InGaZnO4 in P2/m, complex formed by interstitial O and interstitial O, ordered-cation model, N↑ − N↓ equivalent to 1 μB at q = +1 and 0 μB at q = 0
functional: DD-r2SCAN + one-dimensional multiphonon theory with HSE06 coupling
remark: one charge is never the lowest (negative U); the pair isn't bound at some charges; one vibration describes it poorly; the carrier changes its orbital on the way; other routes probably dominate; such values missed their lab check badly, and real capture can be far faster
direct multiphonon capture cross-section at 300 K (electron capture at charge +1): 7.8e-19 cm²